Simulation summary

At the anisotropic Eliashberg theory in r²SCAN level, BeSc2Si3 (P6/mmm, #191) (spin-orbit: if heavy) shows a superconducting temperature by anisotropic Eliashberg theory in r2SCAN, with any correction for spin-orbit coupling of 0.0 K.
At the anisotropic Eliashberg theory in r²SCAN level, TiAl2 (I41/amd) shows a superconducting temperature by anisotropic Eliashberg theory in r2SCAN, with any correction for spin-orbit coupling of 0.0 K.
According to anisotropic Eliashberg theory in r²SCAN, Al3Ca2Li (R-3m, #166) has a superconducting temperature by anisotropic Eliashberg theory in r2SCAN, with any correction for spin-orbit coupling of 1.4 K.
At the anisotropic Eliashberg theory in r²SCAN level, Ba4LaO5 (I4) shows a superconducting temperature by anisotropic Eliashberg theory in r2SCAN, with any correction for spin-orbit coupling of 0.0 K.
At the anisotropic Eliashberg theory in r²SCAN level, GaNiSc2Si5 (Amm2, #38) shows a superconducting temperature by anisotropic Eliashberg theory in r2SCAN, with any correction for spin-orbit coupling of 2.5 K.
At the anisotropic Eliashberg theory in r²SCAN level, NaRh2Sc (Fm-3m, #225) (spin-orbit: if heavy) shows a superconducting temperature by anisotropic Eliashberg theory in r2SCAN, with any correction for spin-orbit coupling of 0.0 K.
According to anisotropic Eliashberg theory in r²SCAN, Br3La4P2 (P-3m1, #164) has a superconducting temperature by anisotropic Eliashberg theory in r2SCAN, with any correction for spin-orbit coupling of 0.2 K.
According to anisotropic Eliashberg theory in r²SCAN, CMo2PrSi2 (P4/mmm, #123) has a superconducting temperature by anisotropic Eliashberg theory in r2SCAN, with any correction for spin-orbit coupling of 9.2 K.